Computed values

HISS predicts that a Ga dangling bond (backed by two As and one O) with added Cl near the interface of Al2O3 on Ga-terminated GaAs(001) (0.7 Å into the GaAs from interface 1, the upper cation-terminated (001) face of GaAs against Al2O3) (remark: one site in one model; shallow levels aren't counted; a lower structure may be missing; the passivant also bonds to other atoms) has a charge state stable throughout the band gap of GaAs of 0.00 e.